{"formula": "HfSi2", "case": "(0001) thin film, about 11 Å thick, with V for the outermost Hf", "xc": "DFT (PBEsol)", "electron work function [eV]": 4.10}
{"formula": "Mo2C(010) slab", "sg": "Pnnm", "case": "7.8 Å film", "xc": "r2SCAN+SOC", "electron work function [eV]": 3.72, "measured": "Mo2C (phase not stated): work function 4.74 eV"}